Computed values

wurtzite ZnO with Na on 16.7% of the cation sites and In on 16.7% of the cation sites, stress-free, one quasi-random Zn32Na8In8O48 cell, single domain; r²SCAN (remark: not checked against measurements; the gap is narrow, which makes responses unsure); piezoelectric constant e33 1.54 C/m²; piezoelectric constant e31 -0.61 C/m²; piezoelectric constant e15 -0.49 C/m²; piezoelectric constant e31,f of a clamped film -1.61 C/m²
polar orthorhombic (Pca21) HfO2 with Mg on 6.25% of the cation sites and Nb on 12.5% of the cation sites, stress-free, one quasi-random Hf26Nb4Mg2O64 cell, single domain, axis 1 the long one and 3 along the polarization as counted from fluorite; LDA (remark: not checked against measurements); piezoelectric constant e33 -1.50 C/m²; piezoelectric constant e31 -1.62 C/m²; piezoelectric constant e32 -1.51 C/m²; piezoelectric constant e15 -0.18 C/m²; piezoelectric constant e24 0.72 C/m²
calcium-doped Hf0.25Zr0.75O2 in the polar Pca2_1 phase, Ca on 6.25% of cation sites with compensating V_O on 3.12% of O sites, σ = 0, Zr23Hf7Ca2O62 SQS (one configuration), monodomain, direction 1 = longest axis, direction 3 = +P defined from the fluorite structure; r²SCAN (remark: not checked against measurements); piezoelectric constant e33 -1.06 C/m²; piezoelectric constant e31 -1.19 C/m²; piezoelectric constant e32 -1.65 C/m²; piezoelectric constant e15 -0.21 C/m²; piezoelectric constant e24 0.60 C/m²